monoclinic HfO2 in P21/c, La on Hf's site next to Lu on Hf's site, charge -1, spin 1/2, about C1 symmetry, nucleus: Hf with 7 O at 2.03 to 2.30 Å, 3.97 Å from the atom with the most spin | DD-PBE0 on HSE06 geometries (remark: this charge is never the stable one; the isotropic part lacks core polarization) | ¹⁷⁷Hf isotropic hyperfine parameter a$_{iso}$: 6.60 MHz | ¹⁷⁷Hf anisotropic hyperfine parameter b (A∥ = a + 2b): 3.18 MHz